DFT results

At the PET-OMAD-S (machine-learned potential) level, AlTi2TaB8 in P6/mmm, #191 shows a shear modulus (Hill average) of 161.4 GPa, a Young's modulus (Hill average) of 395.1 GPa, an elastic constant C11 of 600.1 GPa, an elastic constant C12 of 64.97 GPa, an elastic constant C13 of 106.8 GPa and an elastic constant C33 of 412.0 GPa.